Within HSEsol, monoclinic ZnCd2Hg2Se5 (C2) is found to have a calculated band gap of 0.84 eV. The (201) surface plane of FeSi-type rhenium monosilicide was studied in DFT-r2SCAN, where its work function equals 4.78 eV. Within r2SCAN, Reuss's bound at 300 K, cubic NiCo7Si16 (Fm-3m) is found to have a Reuss bulk modulus at 300 K by r2SCAN of 187.1 GPa. Within r2SCAN+rVV10, tetragonal Zn2TeS (I-42d) is found to have an energy of formation of -0.72 eV per atom. Within r2SCAN, from the optical spectrum, HfTa2 (P63/mmc) is found to have a plasma energy of the free electrons of 3.20 eV. ZnInAsSe (R3m) was studied in DFT-r2SCAN, where its density equals 5.37 g/cm³, its energy above competing phases equals 48 meV/atom and its cohesive energy equals 2.89 eV/atom. The (13-41) surface plane of rhombohedral Al13Fe3 (R3c) (nonmagnetic calculation) was studied in DFT-r2SCAN, where its surface energy equals 1.53 J/m². orthorhombic ScAgSe2 (P2_12_12_1) was studied in r2SCANh, where its electronic permittivity equals 8.66, its lowest optical vibration at Γ equals 25 cm⁻¹ and its highest vibration at Γ, with the longitudinal shift equals 284 cm⁻¹. tetragonal TiSc4N5 (I4/m) (double counting: following, bands: r2scan, kelvin: 600, wavelength: 633) was studied in r2SCAN+DMFT at 600 K with no U on the anions, paramagnetic, where its energy of the lowest plasmon by DMFT, for the best-conducting or the mean polarisation equals 1.50 eV. Within perturbation theory (r2SCAN), wurtzstannite copper zinc tin sulphide (temperature: 600, bands: hse06, carriers: holes, doping: 19) is found to have an electronic permittivity, as AMSET was given it of 8.8. Within DD-RSH-CAM with spin-orbit coupling, trigonal GaCaGeH (P3m1) is found to have a calculated excess of the least direct gap over the band gap by DD-RSH-CAM of 0.99 eV. Within a thermal average over PBEsol's bands (fitted to HSE06's), K3DySb2O6 (P-3m1) is found to have an electrons' conductivity mass on HSE06's bands of 0.768 mₑ.